Ir(cyclo[CCHCHCHCH]) adsorbed on Al/Ir-terminated IrAl(110) precovered with 4.9 AlCl per nm², in-plane cell area 1.02 nm² / rev-vdW-DF2 (remark: the layer rearranges into a higher form than its reference, and a lower one may exist; an adsorbed state may be short-lived) / d_min(Ir–Al), adsorbate Ir to surface Al: 2.58 Å / shortest Ir_ads–Ir_surf distance: 2.86 Å / d_min(C–Ir), adsorbate C to surface Ir: 2.06 Å / r_max(Ir–C), adsorbate-internal bonds: 2.31 Å / r_max(C–C), adsorbate-internal bonds: 1.46 Å